Relaxed structures from a DFT study of an extra O atom in amorphous Ni55W45

They can include metastable forms, forms that only their symmetry keeps from distorting, and reference structures, such as a clean host or a free molecule. Many lattices were held, and may come from another functional. Learned potentials proposed many of the starting structures, and made any amorphous part.

A cell of the glass after its guest was taken out (55 Ni and 45 W atoms), relaxed in r2SCAN:
100
Lattice="10.9263 0.1118 0.0852 0.1116 10.6357 0.0921 0.0875 0.0891 11.1491" pbc="T T T"
W 4.158 5.066 0.188
W 4.652 8.269 0.433
W 9.039 7.69 0.469
Ni 1.495 5.335 0.656
Ni 4.169 2.345 0.809
Ni 9.993 5.378 0.786
W 7.498 5.23 1.04
Ni 3.861 10.509 1.029
Ni 9.547 1.597 1.412
Ni 0.263 3.311 1.355
Ni 0.431 7.458 1.386
Ni 6.126 10.269 1.524
W 1.903 1.233 1.635
Ni 8.479 10.181 1.722
W 6.923 1.899 1.835
Ni 5.473 6.572 1.996
Ni 2.454 8.607 1.987
Ni 7.198 8.149 2.182
Ni 10.912 10.007 2.247
W 5.261 4.079 2.429
W 3.072 6.343 2.39
W 2.499 3.705 2.46
W 9.119 3.795 2.736
Ni 9.317 6.669 2.683
Ni 0.375 5.269 2.971
W 4.406 1.275 3.08
W 4.723 8.889 3.065
Ni 0.23 1.72 3.317
W 7.258 5.65 3.613
Ni 2.09 10.139 3.608
W 8.735 1.374 3.817
W 0.578 7.775 3.814
W 9.052 8.936 3.758
W 6.707 10.569 3.964
W 6.549 3.086 4.403
Ni 2.232 5.619 4.53
W 4.818 6.136 4.569
Ni 2.922 8.02 4.58
Ni 6.637 7.995 4.623
W 2.476 1.437 4.827
W 0.85 3.491 4.804
Ni 10.877 10.373 4.789
W 3.848 3.707 4.89
Ni 8.951 6.766 5.044
Ni 4.061 10.046 5.176
W 9.069 4.177 5.319
Ni 5.073 1.456 5.596
Ni 0.117 5.729 5.576
Ni 10.083 1.851 5.812
Ni 8.672 10.219 5.819
Ni 1.815 9.695 6.212
W 6.91 5.567 6.252
W 10.619 8.171 6.346
W 7.631 1.78 6.469
W 6.136 9.82 6.489
W 2.461 6.887 6.712
Ni 5.466 7.397 6.747
Ni 7.974 8.162 6.664
Ni 1.175 1.659 6.837
Ni 2.012 4.457 6.786
Ni 3.547 2.739 7.087
Ni 5.92 3.414 7.068
Ni 10.691 3.861 7.297
Ni 4.319 5.215 7.293
Ni 9.085 6.08 7.335
Ni 3.764 8.842 7.318
W 10.466 10.458 7.45
W 3.325 0.485 7.619
Ni 5.572 1.126 7.933
Ni 8.337 3.95 7.862
Ni 0.396 6.087 7.955
W 7.958 10.505 8.444
W 9.758 1.971 8.682
Ni 1.766 2.791 8.75
Ni 7.106 7.429 8.671
W 1.469 8.341 8.673
Ni 1.217 0.246 8.814
W 9.525 8.119 8.759
Ni 5.607 9.387 8.844
Ni 7.088 2.429 9.11
W 6.339 5.026 9.066
W 4.388 7.134 9.086
W 2.498 5.431 9.297
W 4.373 3.233 9.357
Ni 3.427 9.54 9.722
Ni 8.762 5.917 9.846
W 10.996 4.433 9.863
Ni 2.948 1.216 10.223
Ni 0.241 6.852 10.216
W 5.524 0.788 10.342
W 10.038 10.011 10.494
W 0.383 1.636 10.698
W 7.276 9.265 10.749
Ni 8.072 1.07 10.76
W 8.766 3.435 10.784
Ni 6.481 6.877 10.848
Ni 2.275 3.366 10.99
Ni 2.566 7.428 10.953
Ni 6.238 3.433 11.138
W 1.554 9.763 11.235
